| compound | symmetry | system | theory | remark | surface energy [J/m²] |
|---|---|---|---|---|---|
| orthorhombic Ba₂CaS₃(100) surface | Immm | 4.3 Å film | PET-MAD-S 1.6 (machine-learned potential) | - | 0.6 |
| Ruddlesden–Popper NaPrTiO₄(100) surface | - | 9.3 Å film | DFT-PBEsol | - | 0.8 |
| Nb4VMn5 | P4/mmm | (110) surface, 4.2 Å film | WC | doubtful: it includes the strain energy of another functional's geometry | 2.8 |
| FeCoNi4 | Pmm2 | (110) surface, 8.0 Å film | DFT-r2SCAN | - | 2.2 |
| tetragonal LaCoIrGe₂(100) surface | I4̄m2 | 8.2 Å film | DFT-r2SCAN | - | 1.4 |
| PtNi2Ga | I-4m2 | (100) surface, 7.5 Å film | DFT (LDA) | doubtful: it includes the strain energy of another functional's geometry | 2.3 |
| tetragonal HfZr₄Zn(110) surface | P4/mmm | 8.9 Å film | optB88-vdW | doubtful: it includes the strain energy of another functional's geometry | 1.6 |
| monoclinic Sc₃Hf₂NbN₆(010) surface | C2/m | 9.4 Å film | DFT-HSE06 | doubtful: it includes the strain energy of another functional's geometry | 3.1 |
| monoclinic Y₆C₂NTe₃(010) surface | C2/m | 16.9 Å film | r²SCAN+SOC | doubtful: it includes the strain energy of another functional's geometry | 1.2 |
| MnSbS2Cl | Pnma | (010) surface, 7.5 Å film | DFT-PBEsol | not the ground state | 0.4 |
| rhombohedral MgZrO₃(112̄0) surface | R3̄ | 5.3 Å film | OFR2 | doubtful: it includes the strain energy of another functional's geometry | 1.2 |
| LaTeO4F | C2/m | (110) surface, 11.8 Å film | r²SCAN+D3(BJ)-ATM | - | 0.6 |